Calculated properties

With PW91, we obtain for the Sc₂AlN₃ (001) surface [I4/mmm] (6.5 Å film) an IP of 3.06 eV.
Calculations on the ordered Zn₀.₅Hg₀.₅Te (112̄0) surface [R3m] (6.8 Å film) with GGA-PBE yield an IP of 5.12 eV.
Calculations on the In₃NPAs (100) surface [Imm2] (4.0 Å film) with GGA-PBEsol yield an IP of 4.73 eV.
Calculations on the ordered Cd₀.₇₅Zn₀.₂₅Te (010) surface [Cm] (4.5 Å film) with GGA-PBEsol yield an IP of 5.57 eV.
Calculations on an isolated sheet of matlockite-type BiOCl (1 layer) with HSE06@PBE yield an IP of 8.17 eV.
Calculations on the Ta₂O₅ (010) surface [Cmmm] (13.1 Å film) with GGA-PBE yield an IP of 5.60 eV.
With DFT-LDA, we obtain for the Al₃P₂As (112̄0) surface [P3m1] (7.8 Å film) an IP of 5.78 eV.
With HSE06@PBE, we obtain for the ferroelectric LiTaO₃ (112̄0) surface (5.1 Å film) an IP of 7.52 eV.
With PBE+D4, we obtain for the (11-20) surface of AgCuAl2O4 [P-6m2] (7.3 Å film) an IP of 4.64 eV.
Calculations on a thallium substitutional on cadmium in a sheet of CdI₂ (1 in 12) with GGA-PBE yield an IP of 5.83 eV.
Calculations on a (10-10) film of GaAs (about 10 Å thick) with DFT-LDA yield an IP of 5.13 eV.
With PBE0@PBE, we obtain for the In₂AlPAs₂ (010) surface [Cm] (8.4 Å film) an IP of 5.94 eV.
Calculations on the rutile-type SiO₂ (001) surface (12.1 Å film) with r2SCAN meta-GGA yield an IP of 6.95 eV. Experiment gives SiO2 (amorphous) an ionisation energy of 9.4 eV.
Calculations on the M'-YTaO₄ (010) surface [P2/c] (11.1 Å film) with GGA-PBEsol yield an IP of 7.58 eV.
With HSE06@PBE, we obtain for an isolated sheet of Sb₂SSeTe [Pm] (2 layers) (remark: doubtful) an IP of 4.92 eV.
Calculations on an isolated sheet of BeCl₂ [P3̄m1] (3 layers) with rSCAN yield an IP of 8.03 eV.
Calculations on the orthorhombic SnS (010) surface [Pnma] (6.0 Å film) with GGA-PBE yield an IP of 5.15 eV. Experiment gives SnS (Pnma) an ionisation energy of 4.71 eV (single crystal, 300 K, XPS).
Calculations on an isolated sheet of ordered Mg₀.₅Zn₀.₅I₂ [P2/m] (1 layer) with PBEsol+D3(BJ) yield an IP of 6.26 eV.
Calculations on the alpha-Sn (110) surface (11.8 Å film, hydrogen-capped) with r2SCAN+SOC yield an IP of 4.59 eV.
Calculations on an isolated sheet of ZrSSe [P3m1] (1 layer) with DFT-LDA (remark: doubtful) yield an IP of 5.95 eV.
Calculations on the (11-20) surface of MgSiN2 [P3m1] (6.2 Å film) with GGA-PBEsol yield an IP of 4.98 eV.
With HSE06@PBE, we obtain for the (100) surface of In2AlAs3 [I-4m2] (10.5 Å film) an IP of 5.29 eV.
Calculations on a sheet of InGaSe2 [R3m] (3 layers) with HSE06@PBE (remark: doubtful) yield an IP of 5.95 eV.
Calculations on the ordered Mg₀.₂₅Cd₀.₂₅Zn₀.₅O (112̄0) surface [P3m1] (5.0 Å film) with GGA-PBEsol yield an IP of 5.86 eV.